Calculated properties

clean GaN(10-10) surface, surface Ga atom (bonded to 3 N, and to C of the adsorbate; 0.1 Å above the adsorbate-free surface's top heavy atom; one of 2 alike) beside intact adsorbed hexafluorobutadiene, coverage 1.01 per nm² / r2SCAN+rVV10 / shortest Ga–N bond length: 1.92 angstrom / longest Ga–N bond length: 2.08 angstrom / gallium–carbon bond distance to the adsorbate: 2.07 angstrom